DFT results

gas-phase reaction Ge(C5Me5)2 → Ge(C5Me5) + C5Me5
functional: a collision-limit estimate on ωB97M(2)//PBE0-D3(BJ)
remark: not checked against measurements
log10 k_∞ (s⁻¹), upper bound, 200 °C: -7.1
log10 k_∞ (s⁻¹), upper bound, 300 °C: -2.0
log10 k_∞ (s⁻¹), upper bound, 400 °C: 1.5

gas-phase reaction WF(OH)5 → W(OH)5 + F
functional: a collision-limit estimate on PBE0-D3(BJ)
remark: not checked against measurements
log10 k_∞ (s⁻¹), upper bound, 200 °C: -29.4
log10 k_∞ (s⁻¹), upper bound, 300 °C: -21.2
log10 k_∞ (s⁻¹), upper bound, 400 °C: -15.5

gas-phase reaction Zn(NMe2)2 → Zn(NMe2) + NMe2
functional: a collision-limit estimate on PBE0-D3(BJ)
remark: not checked against measurements
log10 k_∞ (s⁻¹), upper bound, 200 °C: -10.0
log10 k_∞ (s⁻¹), upper bound, 300 °C: -4.7
log10 k_∞ (s⁻¹), upper bound, 400 °C: -0.9

gas-phase reaction AsCl2(NHtBu) → AsCl2 + NHtBu
functional: a collision-limit estimate on PBE0-D3(BJ)
remark: not checked against measurements
log10 k_∞ (s⁻¹), upper bound, 200 °C: -9.5
log10 k_∞ (s⁻¹), upper bound, 300 °C: -4.4
log10 k_∞ (s⁻¹), upper bound, 400 °C: -0.8

the gas-phase reaction Fe(guan)2 → Fe(guan) + guan, guan: N,N'-diisopropyl-2-dimethylamidoguanidinato
functional: a collision-limit estimate on r2SCAN-D4//PBE0-D3(BJ)
remark: not checked against measurements; a ground state's spin is unsure
log10 k_∞ (s⁻¹), upper bound, 200 °C: -22.4
log10 k_∞ (s⁻¹), upper bound, 300 °C: -14.7
log10 k_∞ (s⁻¹), upper bound, 400 °C: -9.3

gas-phase reaction RhCp(C2H4)2 → Rh(C2H4)2 + Cp
functional: a collision-limit estimate on ωB97M(2)//PBE0-D3(BJ)
remark: not checked against measurements; far from the other functionals
log10 k_∞ (s⁻¹), upper bound, 200 °C: -22.6
log10 k_∞ (s⁻¹), upper bound, 300 °C: -15.2
log10 k_∞ (s⁻¹), upper bound, 400 °C: -10.0

the gas-phase reaction Hf(SiCl3)(NMe2)3 → Hf(NMe2)3 + SiCl3
functional: a collision-limit estimate on r2SCAN-D4//PBE0-D3(BJ)
remark: not checked against measurements
log10 k_∞ (s⁻¹), upper bound, 200 °C: -14.9
log10 k_∞ (s⁻¹), upper bound, 300 °C: -8.8
log10 k_∞ (s⁻¹), upper bound, 400 °C: -4.5

gas-phase reaction Fe(dmamp)2 → Fe(dmamp) + dmamp, dmamp: 1-dimethylamino-2-methyl-2-propoxo
functional: a collision-limit estimate on r2SCAN-D4//PBE0-D3(BJ)
remark: not checked against measurements; the functionals disagree widely; a ground state's spin is unsure
log10 k_∞ (s⁻¹), upper bound, 200 °C: -25.6
log10 k_∞ (s⁻¹), upper bound, 300 °C: -17.3
log10 k_∞ (s⁻¹), upper bound, 400 °C: -11.5

the gas-phase reaction Sc(iPr)3 → Sc(iPr)2 + iPr
functional: a collision-limit estimate on ωB97M(2)//PBE0-D3(BJ)
remark: not checked against measurements
log10 k_∞ (s⁻¹), upper bound, 200 °C: -9.5
log10 k_∞ (s⁻¹), upper bound, 300 °C: -4.4
log10 k_∞ (s⁻¹), upper bound, 400 °C: -0.8

the gas-phase reaction Ta(OMe)5 → Ta(OMe)4 + OMe
functional: a collision-limit estimate on PBE0-D3(BJ)
remark: not checked against measurements
log10 k_∞ (s⁻¹), upper bound, 200 °C: -25.2
log10 k_∞ (s⁻¹), upper bound, 300 °C: -17.4
log10 k_∞ (s⁻¹), upper bound, 400 °C: -12.0

gas-phase reaction MoOCl3 → MoOCl2 + Cl
functional: a collision-limit estimate on PBE0-D3(BJ)
remark: not checked against measurements
log10 k_∞ (s⁻¹), upper bound, 200 °C: -19.4
log10 k_∞ (s⁻¹), upper bound, 300 °C: -13.1
log10 k_∞ (s⁻¹), upper bound, 400 °C: -8.7

gas-phase reaction GaMe2(tBu) → GaMe2 + tBu
functional: a collision-limit estimate on ωB97M-V//PBE0-D3(BJ)
remark: not checked against measurements
log10 k_∞ (s⁻¹), upper bound, 200 °C: -10.3
log10 k_∞ (s⁻¹), upper bound, 300 °C: -5.2
log10 k_∞ (s⁻¹), upper bound, 400 °C: -1.6